monoclinic CaEu$_2$B$_{10}$O$_{19}$ (C2, monoclinic) | r2SCAN meta-GGA | d$_{NN}$(B–O): 1.34 Å | d$_{NN}$(Eu–O): 2.21 Å | d$_{NN}$(Ca–O): 2.32 Å
ScBeB4 (Pbam) | r2SCAN meta-GGA | lightness (L*): 72 | CIELAB a* (+ red, − green): 4 | b* coordinate in CIELAB colour space: 4 | colour coordinate C* (CIELAB): 6
rhombohedral MgHf$_3$Fe$_8$ (R3m, rhombohedral) | r2SCAN meta-GGA | EFG V$_{zz}$ (Mg): 0.03 ×10²¹ V/m²
tetragonal CeW$_2$Si$_2$C (P4/mmm, tetragonal) | r2SCAN meta-GGA | C$_{abs}$/V of a small sphere in water (400–700 nm): 12 μm²/μm³ | C$_{abs}$/V of a small sphere in water (700–1350 nm): 5.3 μm²/μm³
orthorhombic KPdPuSe$_3$ (Cmcm, orthorhombic) | r2SCAN+rVV10 | computed bandgap energy: 0.00 eV
cubic AuRh$_2$S$_4$ (Fd$\bar{3}$m, cubic) | r2SCAN meta-GGA | stiffness coefficient c$_{11}$: 153 GPa | stiffness coefficient c$_{12}$: 106 GPa | stiffness coefficient c$_{44}$: 20.0 GPa
Ga3PTe3 (Cm) | r2SCAN+rVV10 | d$_{NN}$(Ga–P): 2.38 Å | d$_{NN}$(Ga–Te): 2.53 Å
monoclinic AgFeGe$_2$O$_6$ (C2/c, monoclinic) | r2SCAN+U | shear modulus: 49.7 GPa | modulus of elasticity: 130 GPa | Poisson's ratio (μ): 0.31 | ρ: 5.56 g/cm^3 | bulk modulus B: 111 GPa | A$_U$: 0.20